When Ag3Ge5P6 (I-43m) is calculated with r2SCAN+rVV10, the mass density is 5.28 g/cm³ and the cohesion energy is 3.71 eV per atom. When BiCuI4 (P4122) is calculated with r2SCAN, the mass density is 5.59 g/cm³, the decomposition energy ΔE_d (compound minus competing phases) is 42 meV per atom and the cohesion energy is 2.25 eV per atom. We ran r2SCAN+rVV10 on U3V2O11(SeO4)3 (C2) and found that its mass density is 5.02 g/cm³, its decomposition energy ΔE_d (compound minus competing phases) is 30 meV per atom and its cohesion energy is 5.33 eV per atom. When Cu2Ti3O7 (P-1) is calculated with r2SCAN+U, the mass density is 4.29 g/cm³ and the decomposition energy ΔE_d (compound minus competing phases) is 43 meV per atom. We ran r2SCAN+rVV10 on Ac3MgIr (Cmcm) and found that its mass density is 8.05 g/cm³, its decomposition energy ΔE_d (compound minus competing phases) is 68 meV per atom, its cohesion energy is 4.53 eV per atom and its density of states at the Fermi energy is 0.88 per eV per atom. We ran r2SCAN on Sm2BiSb (R-3m) and found that its mass density is 8.10 g/cm³, its decomposition energy ΔE_d (compound minus competing phases) is 0 meV per atom and its density of states at the Fermi energy is 0.12 per eV per atom. We ran r2SCAN on PtCu2Be9 (P-4m2) and found that its mass density is 6.22 g/cm³, its decomposition energy ΔE_d (compound minus competing phases) is 58 meV per atom, its cohesion energy is 4.23 eV per atom and its density of states at the Fermi energy is 0.12 per eV per atom. When CsZr3Ta6N12 (P-31m) is calculated with r2SCAN, the mass density is 8.53 g/cm³, the decomposition energy ΔE_d (compound minus competing phases) is 262 meV per atom, the cohesion energy is 6.77 eV per atom and the density of states at the Fermi energy is 0.44 per eV per atom.